First-principles data

* wurtzite AlN in P63mc, B on Al's site next to Y on Al's site, in its lowest form at each charge: r2SCAN meta-GGA (remark: not checked against measurements) transition level above valence band (0/-1) 4.84 eV, pressure coefficient of the transition level's height above the valence band (0/-1) 18 meV/GPa, pressure coefficient of the transition level's depth below the conduction band (0/-1) 24 meV/GPa
* HfF4(-111), reaction Hf(Me2amd)2* + F* + H(Me2amd)(g) → Hf(Me2amd)3* + HF(g) (Me2amd = N,N'-dimethylacetamidinate) at a top Hf atom (originally bonded to 6 F), 1.78 nm² cell: ωB97M-V//r2SCAN+rVV10 (remark: not checked against measurements; a state may be metastable) reaction energy of the ligand's uptake 1.23 eV
* IGZO in P2/m, #10, F_{i}-Li_{Zn}, Ga and Zn ordered in rows, charge -1, spin 1/2, about C1 symmetry, nucleus: O with 1 Ga at 1.86 Å and 2 Zn at 1.98 to 2.03 Å, 2.31 Å from the atom with the most spin: r2SCAN on HSE06 geometries (remark: in a test radical the isotropic part was over 25% off the all-electron value) isotropic ¹⁷O hyperfine coupling a -62.1 MHz, axial ¹⁷O hyperfine coupling b (A∥ = a + 2b) -38.9 MHz
* zinc blende boron arsenide, Sc_{B} center, net spin 1 μB at charge +1 and 0 μB at charge 0: DD-r2SCAN (remark: it has rearranged away from the named sites) transition level above valence band (+1/0) 0.15 eV, transition level below conduction band (+1/0) 1.73 eV
* single Sc-for-Rh substitution 4.3 Å under the mixed Al–Rh termination of RhAl(110): r2SCAN+rVV10 on rescaled rev-vdW-DF2 geometries (remark: the same calculation in rev-vdW-DF2 missed its lab check on pure metals) substitution energy (Sc taken from solid Sc, Rh returned to solid Rh) 2.53 eV
* β-Si3N4 in P63/m, Cd on Si's site, charge -1, spin 1/2, about Cs symmetry, nucleus: Cd with 4 N at 2.04 to 2.14 Å, part of the defect, 2.14 Å from the atom with the most spin: HSE06 hybrid DFT (remark: the isotropic part lacks core polarization) principal ¹¹¹Cd hyperfine value (smallest in size) 58.2 MHz, principal ¹¹¹Cd hyperfine value (middle in size) 64.6 MHz, principal ¹¹¹Cd hyperfine value (largest in size) 74.8 MHz
* reaction Sc(cyclo[CCHCHCHCH])(Cp)* → Sc(Cp)* + cyclo[CCHCHCHCH]* on Sc/Si-terminated ScSi(010) (axes c < a < b): rev-vdW-DF2 (remark: this method puts whole depositions too far uphill) reaction energy (each species adsorbed separately) 1.59 eV
* single niobium atom on the (100) face of molybdenum: DFT (PBEsol) distance to the nearest Mo atom (at the easiest hop's saddle) 2.31 Å, height above the clean surface's outermost atom (at the easiest hop's saddle) 1.13 Å, Bader charge (at the easiest hop's saddle) 0.30 e, magnitude of its Hirshfeld spin moment (at the easiest hop's saddle) 0.00 μB
* TiSi2(131) surface step COH(ad) → CO(ad) + H(ad) (Strukturbericht C54, Si/Ti-terminated, cell edges a < b < c): r2SCAN+rVV10//rev-vdW-DF2 (remark: the same calculation in rev-vdW-DF2 missed its lab check) activation barrier from the adsorbed reactant 0.71 eV
* bare bixbyite In2O3(111), recoil ejection of O from the surface, kick 50° from the outward normal at a random open azimuth to the O atom, which has 3 O-In bonds to the surface and is outermost, 1.78 nm² cell at 0 K: RPBE on r2SCAN geometries (remark: not checked against measurements; not converged with the k-mesh) frozen-atom removal energy (to take neutral O far away with every atom frozen) 5.28 eV
* Si2H6(ad) → 2 SiH3(ad) on Si-terminated TaSi2(10-12), precovered with 15.7 F per nm², 1.53 nm² cell: harmonic transition-state theory on r2SCAN+rVV10//rev-vdW-DF2 (remark: the same calculation in rev-vdW-DF2 missed its lab check on clean surfaces' barriers; the layer has a lower arrangement that the search missed; the barrier may be too high, as the path starts above the reactants' lowest state; the surface itself rearranges; counts from the reactant's rearranged layer; the top may be too high, as its layer is in a higher form than the reactant's; the search may have missed a lower arrangement of the layer; may include a further rebuilding of the surface; a lower path, on which other bonds change too, may exist) log10 of the reaction probability per collision from the gas (300 °C, if the layer doesn't block it) -16.1
* homogeneous gas-phase protolytic reaction between SiH3OCH3 and H2 producing SiH4 and CH3OH: PBE0-D3(BJ)//ωB97X-D3(BJ) (remark: the same calculation in ωB97M-V missed its lab check on activation energies) activation enthalpy at 298 K (from separated reactants, singlet path) 196.0 kJ/mol